Calculated properties

A Mo atom (bonded to 6 C, and to Ga of the surface) of intact adsorbed Mo(CO)6 on bare GaN(10-10) surface (coverage = 1.01/nm2) was studied in r2SCAN+rVV10, where its length of the shortest molybdenum–carbon bond equals 2.00 Å, its largest bonded Mo–C distance equals 2.27 Å, its molybdenum–gallium bond distance to the surface equals 2.96 Å and its z coordinate relative to the highest non-hydrogen atom of the slab without adsorbate equals 2.8 Å. Within r2SCAN, an O atom (bonded to 1 In and 3 Ga; to 1 In and 2 Ga without the defect; 2.97 Å from the defect) at interstitial H (charge -1; as a hydroxyl; nearest metals Ga at 2.3 Å, Ga at 2.5 Å, Ga at 2.6 Å, Ga at 2.7 Å and Ga at 2.9 Å) in amorphous ternary oxide containing indium and gallium in a mole ratio of 1 to 5 (remark: such values missed their lab check; a learned potential made the glass; metals trap two of the electrons, and in HSE06 such forms are almost never as stable as charge +1; includes a lasting rearrangement of the glass) is found to have a ¹⁷O quadrupole coupling C_Q (eQV_zz/h) of 3.85 MHz and an asymmetry parameter η of the electric field gradient tensor of 0.43. Pd_2 cluster on the clean InP(110) surface (lowest energy found, reactions with the surface allowed) was studied in r2SCAN+rVV10 (remark: this method missed its lab check; an atom lies within the surface; includes the cost of raising sunken adatoms to the surface; it reacts with the surface, and a lower structure may well be missing), where its per-atom dissociation energy of the supported cluster into isolated adatoms equals 0.12 eV. An In atom (bonded to 5 O at 2.07 to 2.30 Å) in amorphous ternary oxide containing indium and zinc in a mole ratio of 2 to 1 (pristine, quenched model 4) was studied in r2SCAN (remark: such values missed their lab check, which had only other elements; a learned potential made the glass), where its ¹¹⁵In NMR quadrupolar coupling parameter C_Q equals 102 MHz and its asymmetry parameter η of the electric field gradient tensor equals 0.43. N2H4 adsorbed on Rh(111) precovered with 2.5 Me-amd per nm² (1.57 nm² cell, Me-amd: N,N'-dimethylacetamidinate) was studied in rev-vdW-DF2 (remark: this method missed its lab check on clean surfaces; the clean surface's cell may differ in width), where its weakening of adsorption relative to the clean surface (positive if weaker) equals 0.28 eV. Within r2SCAN on PBEsol geometries, Ni48Al12C40 with an amorphous structure (rapidly cooled from the liquid state) (remark: some light atoms bonded to each other; not fully relaxed; a learned potential made the glass) is found to have an approximate Ni contribution to the projected density of states at the Fermi level of 84 %, an approximate Al contribution to the projected density of states at the Fermi level of 2 % and an approximate C contribution to the projected density of states at the Fermi level of 14 %. Within PBEsol ΔSCF on r2SCAN+rVV10 geometries, a surface Cu atom (bonded to 9 Cu, and to Cl of the adsorbate; 0.2 Å above the adsorbate-free surface's top heavy atom; one of 3 alike) beside intact adsorbed InCl3 on Cu(111) (clean surface) (coverage = 1.14/nm2) (remark: its lab check passed, but had no case like this; at best metastable, as a reacted form is lower) is found to have a Cu 2p3/2 core-level binding energy relative to EF (calibrated against one experimental peak) of 932.45 eV and an EB(Cu 2p3/2) − EB(substrate Cu 2p3/2) of -0.36 eV. An O atom (in C6H15O3Si; bonded to C and Si) of reacted Si(OEt)4 (split into C6H15O3Si (on Hf and O) and C2H5O (on Hf)) on bare monoclinic HfO2(001) (coverage 0.95 per nm²) was studied in r2SCAN+rVV10 (remark: the surface is metastable, as it has a lower form; other products may be lower), where its oxygen–carbon bond length equals 1.45 Å, its oxygen–silicon bond length equals 1.61 Å and its z coordinate relative to the highest non-hydrogen atom of the slab without adsorbate equals 2.7 Å. the reaction AlH3(N(CH3)3)* → AlH2(N(CH3)3)* + H* on Mo(110) precovered with 2.3 (Cp) per nm² (1.75 nm² cell) was studied in rev-vdW-DF2 (remark: this method missed its lab check on clean surfaces' barriers), where its transition-state energy referenced to the vapour-phase reactant equals -3.15 eV. Within transition-state theory on rev-vdW-DF2//r2SCAN+rVV10, the reaction O-H* + ZnMe2 → O-ZnMe* + CH4 (first ligand exchange) on hydroxylated α-Al2O3(0001) (15.3 bridging OH nm⁻²) (in-plane supercell area of 1.37 nm²) (remark: r2SCAN+rVV10 missed its lab check on barriers) is found to have a base-10 logarithm of the forward reaction rate (s⁻¹ per vacant site) for the gaseous reactant at 1 Torr and 100 °C of -0.9, a base-10 logarithm of the forward reaction rate (s⁻¹ per vacant site) for the gaseous reactant at 1 Torr and 200 °C of -0.4, a base-10 logarithm of the forward reaction rate (s⁻¹ per vacant site) for the gaseous reactant at 1 Torr and 300 °C of 0.0, a base-10 logarithm of the forward reaction rate (s⁻¹ per vacant site) for the gaseous reactant at 1 Torr and 400 °C of 0.2, a base-10 log of the elementary-step rate constant, in s⁻¹, from the adsorbed initial state at 100 °C of 4.2 and a base-10 log of the elementary-step rate constant, in s⁻¹, from the adsorbed initial state at 200 °C of 6.1. The recoil ejection of H from the surface of dimerized Si(100) (2×1) precovered with one H per dimer atom and loaded with an additional 1.7 HCl per nm² (hydrogen at a depth of 0.56 Å from the slab's highest atom, attached through 1 H–Si bond, recoiling perpendicularly outward, 0 K, 1.18 nm² cell) was studied in r2SCAN molecular dynamics (remark: this method missed its lab check on differences between elements' cohesive energies; from the kinematics of one elastic head-on hit from behind, so not a sputtering threshold), where its minimum incident He ion energy to reach the recoil threshold equals 5.61 eV, its minimum incident Ne ion energy to reach the recoil threshold equals 19.9 eV, its minimum incident Ar ion energy to reach the recoil threshold equals 37.5 eV, its minimum incident Kr ion energy to reach the recoil threshold equals 76.7 eV, its minimum incident Xe ion energy to reach the recoil threshold equals 119 eV and its threshold electron energy for knock-on ejection equals 1.65 keV. A surface Zn atom (bonded to 2 O and F, and to 2 Cl of the adsorbate; 1.5 Å below the adsorbate-free surface's top heavy atom) beside reacted ZrCl4 (split into Cl3F2Zr (with F2 from the slab, on O and Zn) and Cl (on Zn)) on fluorinated ZnO(10-10) (wurtzite) with F at 11.9 per nm² (coverage = 0.75/nm2) was studied in r2SCAN+rVV10 (remark: the surface is metastable, as it has a lower form; other products may be lower), where its length of the shortest zinc–oxygen bond equals 1.96 Å, its largest bonded Zn–O distance equals 2.07 Å, its zinc–fluorine bond length equals 2.14 Å, its d_min(Zn_surf–Cl_ads) equals 2.30 Å and its d_max(Zn–Cl) to the adsorbate equals 2.56 Å.